First-principles data

| crystal | case | theory | shorter of the two Ti-Cl distances involved in the reaction at the transition state [angstrom] | transition-state Ti-Cl distance of the reacting pairs, longer of the two [angstrom] |
|---|---|---|---|---|
| clean (100)-oriented TiN surface | reaction TiCl4 → TiCl3* + Cl* at a full inhibitor layer of acetylacetone (enol) (bound by Hacac → C5H7O2* + ½ H2; 3.4 per nm²), 1.78 nm² supercell | r2SCAN+rVV10 | 2.47 | 2.93 |